{"compound": "α-quartz SiO2", "space_group": "P3_221, No. 154", "system": "interstitial Cr (Cr_i), in the growth that favours it most, with chemical potentials relative to the elements of 0 eV for Cr", "method": "r2SCAN with HSE06 band edges", "remark": "a lower state may be missing; an unsure finite-size correction; not checked against measurements", "formation energy with Fermi level at valence band top (charge +3) [eV]": -5.93, "formation energy with Fermi level at valence band top (charge +2) [eV]": -5.26, "formation energy with Fermi level at valence band top (charge -3) [eV]": 27.13}